Computed values

When Zn4Se3S (I-42m) (temperature: 300) is calculated with r2SCAN+rVV10, the lattice thermal conductivity in its best direction at 300 K by the Boltzmann equation in r2SCAN is 18.33 W/(m K), the mean lattice thermal conductivity with one isotope of each element at 300 K by the Boltzmann equation in r2SCAN is 18.23 W/(m K), the share of the heat-carrying phonons' scattering that is by four-phonon collisions at 300 K by the Boltzmann equation in r2SCAN is 15.5 %, the free path beyond which half of the heat is carried at 300 K by the Boltzmann equation in r2SCAN is 294.0 nm, the lattice thermal conductivity along a at 300 K by the Boltzmann equation in r2SCAN is 17.10 W/(m K) and the lattice thermal conductivity along b at 300 K by the Boltzmann equation in r2SCAN is 17.10 W/(m K).